Calculated properties

Within LAK, Sc₂₄GeTe₁₁S₂₄ in Pmmm is found to have a formation energy per atom of -1.80 eV per atom.
Within DFT-r2SCAN, SnZnCu₂SeS₃ in P1 is found to have a formation energy per atom of -0.55 eV per atom.